| Formula | Symmetry | System | Functional | Remark | Result |
|---|---|---|---|---|---|
| reaction of Sn(CH3)2(OH)2 with H2O to form Sn(CH3)(OH)3 and CH4 in the gas phase | - | - | transition-state theory with Eckart tunneling on r2SCAN-D4//ωB97X-D3(BJ) | the same calculation in ωB97M-V missed its lab check on rates | base-10 logarithm of the limiting high-pressure rate constant k∞ in cm³ molecule⁻¹ s⁻¹ at 100 °C -28.3; base-10 logarithm of the limiting high-pressure rate constant k∞ in cm³ molecule⁻¹ s⁻¹ at 200 °C -25.4; base-10 logarithm of the limiting high-pressure rate constant k∞ in cm³ molecule⁻¹ s⁻¹ at 300 °C -23.4; base-10 logarithm of the limiting high-pressure rate constant k∞ in cm³ molecule⁻¹ s⁻¹ at 400 °C -22.0 |
| interstitial-type F defect in an electrode/dielectric/electrode stack of Ru(0001) and amorphous Al2O3 | - | at interface 1, 8.2 Å from the electrode's outer plane, in amorphous Al2O3, 10.5×10¹³ per cm² | DFT (r2SCAN) | one site in one model; includes a wider rearrangement of the stack; a lone defect's would differ; only one void was searched; not checked against measurements | formation energy with EF at the electrode Fermi level, relative to F2 molecules -4.62 eV |
| gas-phase dissociation WOF4(NHMe2)⁻ → WF4(NHMe2)⁻ (as loosely held pieces) + O | - | - | ωB97M-V//ωB97X-D3(BJ) | not checked against measurements | 0 K dissociation energy 7.64 eV |
| adsorbate-free Al(111) | - | N atom (in NH2; bonded to 2 H, and to 2 Al of the surface) of the adsorbed product of the step NH3 → NH2* + H* (NH3 dissociates at a bond to H), adsorbate coverage of 0.91 per nm² | PBEsol ΔSCF on r2SCAN+rVV10 geometries | not checked against measurements; the product may have lower forms | XPS chemical shift of N 1s vs. N bonded to 3 H in NH3(g) (adsorbate-free surface work function added) -2.79 eV |
| monoclinic ZrO2(010) slab contacted on both sides by TiN(001), with a surplus of 5.5 O atoms nm⁻² | - | added O atom (bonded to 3 Zr at 2.08 to 2.10 Å; 4.3 Å into the monoclinic ZrO2(010) from the electrode's outer plane) at interstitial O (4.3 Å into the monoclinic ZrO2(010) from the electrode's outer plane) in a stack | PBEsol ΔSCF on r2SCAN geometries | atoms' shifts narrowly missed their lab check; one small model of the interface; includes a wider rearrangement of the stack; the shift's zero is unsure by a few tenths of an eV | O 1s XPS chemical shift relative to the average binding energy 3–5.5 Å from the metal electrode in defect-free monoclinic ZrO2(010) -0.06 eV; initial-state contribution to the O 1s core-level shift relative to the average line 3 to 5.5 Å from the metal in defect-free monoclinic ZrO2(010) -0.11 eV; screening part of the O 1s XPS chemical shift, measured from the mean line position 3–5.5 Å away from the metal in (010)-oriented monoclinic ZrO2 with the defect absent 0.05 eV |
| B1 MgO | - | nearest-neighbor N_O–Ti_Mg pair, charge -1, spin 1, about C2 symmetry, nucleus: Ti with 1 N at 2.08 Å and 5 O at 2.19 to 2.20 Å, part of the defect and with the most spin | hybrid DFT (HSE06) | transition-metal guests' couplings missed their lab check; the orbital term is left out, and may be large | axial component of the ⁴⁷Ti hyperfine tensor, (A∥ − a_iso)/2 -6.06 MHz |
| luzonite Ga3AlAs4 | P-43m | Na on Al's site, an ordered alloy | r2SCAN with HSE06 band edges | - | highest stable defect charge state 0.00 e; lowest stable charge state q -2 e |
| single Bi adatom on bare CoSi2(111), ending in a Si-Co-Si trilayer | - | - | r2SCAN+rVV10 | - | nearest-neighbor Co distance at the saddle point of the minimum-barrier hop 2.66 Å; vertical distance above the clean surface's outermost atom at the saddle of the minimum-barrier hop 1.86 Å; net atomic charge from Bader analysis at the saddle of the easiest hop 0.30 e; abs(ms) of the adatom from Hirshfeld partitioning, saddle point of the lowest-barrier hop 0.00 μB |
| W | Im-3m | ordered Ga-for-W substitution (1 per 16 W sites), neutral W15Ga supercell, space group Pm-3m | DFT (r2SCAN) | good to about 1 Å³ | (V_alloy − V_host) per Ga atom -1.5 Å3 |
| Ti5Si3 | P63/mcm | interstitial Br, under 1 bar of Br2, if no compound forms | PBEsol on rescaled r2SCAN geometries | not checked against measurements | common logarithm of the equilibrium Br-to-host atom ratio in solid solution at 800 °C -3.0 |
| InGaZnO4 (amorphous, low density, 5.24 g/cm³) | - | O atom (bonded to 1 Ga and 2 Zn; 2.98 Å from the defect) at an O vacancy (charge 0; the missing O was bonded to 2 Ga and 1 Zn; nearest metals Ga at 1.3 Å, Ga at 1.5 Å, Zn at 3.1 Å, Ga at 3.9 Å and In at 3.9 Å) | DFT (r2SCAN) | not checked against measurements; a learned potential made the glass; with the core hole its sign may differ | initial-state ΔBE(O 1s) vs. the O mean in the defect-free film -0.06 eV; O 1s binding energy shift in the initial-state approximation, relative to the same atom without the defect 0.09 eV |
| V_N–O complex near the SiO2/GaN(1-100) interface | - | 0.5 Å deep in GaN, measured from interface 1 | DFT (r2SCAN) | one site in one model; includes a wider rearrangement of the stack; the carrier is trapped on other atoms nearby; not checked against measurements | dissociation energy for release of a free O atom, defect charge q = 0 in both initial and final states 7.33 eV; O binding energy relative to the gas-phase atom (positive when bound, electron chemical potential at the GaN CBM) 7.53 eV |